{"compound": "amorphous InGaZnO4 quenched at 3 K/ps", "system": "O atom (bonded to 2 In and 2 Zn; 3.59 Å from the defect) at interstitial H (charge -1; as a hydroxyl; nearest metals Zn at 2.3 Å, Zn at 2.5 Å, In at 2.6 Å, In at 2.6 Å and Ga at 3.0 Å)", "method": "r2SCAN", "remark": "not checked against measurements; a learned potential made the glass; it may ionize in a larger cell; metals trap two of the electrons, and in HSE06 such forms are almost never as stable as charge +1; without the cell's charged background, about 0.2 eV higher per unit of positive charge; with the core hole its sign may differ", "initial-state oxygen 1s core-electron binding energy minus its mean value in the film without defects [eV]": -0.61, "initial-state ΔBE(O 1s) vs. the same atom without the defect [eV]": -0.03}